First-principles data

* La2NiZn7 in P-4m2: DFT (r2SCAN) spectral extent of optical hyperbolicity 0.00 eV, ⟨ε2^inter⟩ (800–2500 nm) 43
* Ba2In2Bi5 in P4/mmm: r²SCAN+rVV10 spectral extent of optical hyperbolicity 0.00 eV, ⟨ε2^inter⟩ (800–2500 nm) 41
* YPt2In3 in P6/mmm: DFT (r2SCAN) spectral extent of optical hyperbolicity 0.00 eV, ⟨ε2^inter⟩ (800–2500 nm) 21
* PdPtAuAl in P4mm: DFT (r2SCAN) spectral extent of optical hyperbolicity 0.00 eV, ⟨ε2^inter⟩ (800–2500 nm) 25
* SrSn4 in Cmcm: DFT (r2SCAN) spectral extent of optical hyperbolicity 0.00 eV, ⟨ε2^inter⟩ (800–2500 nm) 62
* Ba2Au4In3Ga in P-4m2: DFT (r2SCAN) spectral extent of optical hyperbolicity 0.00 eV, ⟨ε2^inter⟩ (800–2500 nm) 36
* La3Pt2Sn7 in Cmmm: DFT (r2SCAN) spectral extent of optical hyperbolicity 0.00 eV, ⟨ε2^inter⟩ (800–2500 nm) 37
* HfTiCSe in P63mc: DFT (r2SCAN) spectral extent of optical hyperbolicity 0.00 eV, ⟨ε2^inter⟩ (800–2500 nm) 33
* La2PdZn in P21/m: DFT (r2SCAN) spectral extent of optical hyperbolicity 0.00 eV, ⟨ε2^inter⟩ (800–2500 nm) 44
* Ta14WIr in Cmmm: DFT (r2SCAN) spectral extent of optical hyperbolicity 0.00 eV, ⟨ε2^inter⟩ (800–2500 nm) 38
* HfNTe in Pmmn: r²SCAN+rVV10 spectral extent of optical hyperbolicity 2.14 eV, ⟨ε2^inter⟩ (800–2500 nm) 0.98
* MgZrZn3 in Cmcm: DFT (r2SCAN) spectral extent of optical hyperbolicity 0.00 eV, ⟨ε2^inter⟩ (800–2500 nm) 43
* Ba2MgAg4In3 in P-4m2: DFT (r2SCAN) spectral extent of optical hyperbolicity 0.00 eV, ⟨ε2^inter⟩ (800–2500 nm) 34
* LaMg3In2 in C2/m: DFT (r2SCAN) spectral extent of optical hyperbolicity 0.00 eV, ⟨ε2^inter⟩ (800–2500 nm) 46
* Ni2AuSe4 in P-1: DFT (r2SCAN) spectral extent of optical hyperbolicity 0.00 eV, ⟨ε2^inter⟩ (800–2500 nm) 22
* HfPd4Zn3 in Pmma: DFT (r2SCAN) spectral extent of optical hyperbolicity 0.00 eV, ⟨ε2^inter⟩ (800–2500 nm) 44
* Pd2Zn13 in C2/m: DFT (r2SCAN) spectral extent of optical hyperbolicity 0.00 eV, ⟨ε2^inter⟩ (800–2500 nm) 55
* Ba2Zn4Ga3Sn in P-4m2: DFT (r2SCAN) spectral extent of optical hyperbolicity 0.00 eV, ⟨ε2^inter⟩ (800–2500 nm) 24
* Pd7Ge2Sb in I4/mmm: DFT (r2SCAN) spectral extent of optical hyperbolicity 0.00 eV, ⟨ε2^inter⟩ (800–2500 nm) 31
* AuSn3As2 in Immm: DFT (r2SCAN) spectral extent of optical hyperbolicity 0.00 eV, ⟨ε2^inter⟩ (800–2500 nm) 73
* Rb2YZn3F12 in R-3m: DFT (r2SCAN) spectral extent of optical hyperbolicity 0.80 eV, ⟨ε2^inter⟩ (800–2500 nm) 1.7
* La2PdAu3Zn4 in P-4m2: DFT (r2SCAN) spectral extent of optical hyperbolicity 0.00 eV, ⟨ε2^inter⟩ (800–2500 nm) 45
* TiTaAuC in R3m: DFT (r2SCAN) spectral extent of optical hyperbolicity 0.00 eV, ⟨ε2^inter⟩ (800–2500 nm) 55
* Y3Rh2IrZn3 in P-62m: DFT (r2SCAN) spectral extent of optical hyperbolicity 0.00 eV, ⟨ε2^inter⟩ (800–2500 nm) 42
* BaPtGa3 in Cmcm: DFT (r2SCAN) spectral extent of optical hyperbolicity 0.00 eV, ⟨ε2^inter⟩ (800–2500 nm) 43
* Sc5Se2 in C2/c: DFT (r2SCAN) spectral extent of optical hyperbolicity 0.00 eV, ⟨ε2^inter⟩ (800–2500 nm) 29
* LaAuZn3 in I4mm: DFT (r2SCAN) spectral extent of optical hyperbolicity 0.00 eV, ⟨ε2^inter⟩ (800–2500 nm) 46
* La4SbAsSe2 in P2/m: r²SCAN+rVV10 spectral extent of optical hyperbolicity 0.00 eV, ⟨ε2^inter⟩ (800–2500 nm) 2.0
* MoCrRh6 in P4/mmm: DFT (r2SCAN) spectral extent of optical hyperbolicity 0.00 eV, ⟨ε2^inter⟩ (800–2500 nm) 68
* CaLaMg4 in Imm2: DFT (r2SCAN) spectral extent of optical hyperbolicity 0.00 eV, ⟨ε2^inter⟩ (800–2500 nm) 46
* Ca3Y3Ni4 in Amm2: DFT (r2SCAN) spectral extent of optical hyperbolicity 0.00 eV, ⟨ε2^inter⟩ (800–2500 nm) 39
* Y2ScTe3 in Immm: r²SCAN+rVV10 spectral extent of optical hyperbolicity 0.00 eV, ⟨ε2^inter⟩ (800–2500 nm) 7.4